Simulation summary

Cs3BaSrBiO6 (C2) by HSE06 -> calculated band gap 2.9 eV
L10 FePd (P4/mmm) by r2SCAN -> density 9.84 g/cm³, energy above competing phases 8 meV/atom, cohesive energy 4.50 eV/atom, states at Fermi level 0.61 per eV per atom
Sc2ZrN3 (P63/mmc) by r2SCAN -> density 5.33 g/cm³, energy above competing phases 55 meV/atom, cohesive energy 6.77 eV/atom, states at Fermi level 0.05 per eV per atom
Pb3Y4O12 (P-1) by r2SCAN -> shear modulus 65 GPa, Young's modulus 169 GPa
Li5CuS3 (Imm2), Ni on Cu's site by r2SCAN, against HSE06's band edges -> defect's donor level, below the conduction-band bottom 2.44 eV, defect's acceptor level, above the valence-band top 2.54 eV, defect's deepest level, from the nearer band edge 1.02 eV, peak energy of the acceptor's emission 2.05 eV, defect's classical barrier to capture 2.71 eV
YAl3C3 (P63mc) by r2SCAN -> formation energy -0.4 eV/atom
TlAsO3 (R-3), gap: HSE06 by the Bethe-Salpeter equation (on r2SCAN's bands) -> binding energy of the lowest singlet exciton by the Bethe-Salpeter equation 0.228 eV, height of the first bright exciton above the lowest singlet 0.000 meV, separation of the lowest singlet from the first that isn't dark 0.000 meV, total oscillator strength of the first bright exciton 0.41 per nm³, best-polarised oscillator strength of the first bright exciton 1.2 per nm³, height of the lowest singlet exciton above the lowest triplet 27.9 meV
ZrTeO5 (P21/c) by r2SCAN -> formation energy -2.1 eV/atom